Computed values

Calculations on In2Al5P2As5 [R3m] with PBE yield a hole effective mass (harmonic mean over directions) of 0.203 m₀.

Calculations on rhombohedral NaCuBr2 [R-3m, #166] with PBEsol (remark: doubtful) yield a hole effective mass (harmonic mean over directions) of 1.405 m₀.

With rev-vdW-DF2, we obtain for MoWTe4 [C2/m] (+1.2% uniaxial strain along [010]) (remark: doubtful) a hole effective mass (harmonic mean over directions) of 1.438 m₀.

Calculations on orthorhombic Mg3Hf2O7 [Cmc2_1, #36] (+1.5% biaxial strain in the (001) plane) with vdW-DF-C09 yield a hole effective mass (harmonic mean over directions) of 0.922 m₀.